Q: What does HSE06 give for CuLiO$_2$ [P2$_1$/m, no. 11]?
A: The ω of the strongest Raman line (ω > 50 cm⁻¹, HSE06) is 655 1/cm, the HSE06 Raman efficiency of the most intense line above 50 cm⁻¹ is 1439.8 10⁻⁹ per cm and steradian, the sum of HSE06 scattering efficiencies of all Raman peaks above 50 cm⁻¹ excluding longitudinal optical phonons is 2388.4 10⁻⁹ per cm and steradian, the area of the most intense Raman band as a percentage of the total spectral area (HSE06) is 60 % and the HSE06 maximum zone-center phonon frequency without the non-analytical term correction is 716 1/cm.